[hybrid DFT (HSE06)] NaLiZrF₆ (P312, trigonal) (remark: doubtful: it includes the strain energy of another functional's geometry): ΔH_mix relative to Na₂ZrF₆ (P3̄1m) and Li₂ZrF₆ (P3̄1m) = 14.33 meV per atom